Calculations on a neutral N atom on Si's site in clean Si(001)-2×1, strained by −1.5% in its plane (2.29 nm² cell) with rev-vdW-DF2//r²SCAN+rVV10 (remark: r2SCAN+rVV10 missed its lab check; includes a rearrangement of the surface; the dopant has lost some of that site's bonds) yield a segregation energy from the ninth atomic layer to the second atomic layer (negative if favourable) of -0.95 eV.